First-principles data

[r2SCAN+rVV10] 180° domain wall on (11-20) in R3c LiTaO3, 180° Y wall under -2% basal-plane biaxial strain: δDW (2ξ of tanh profile) = 2.8 angstrom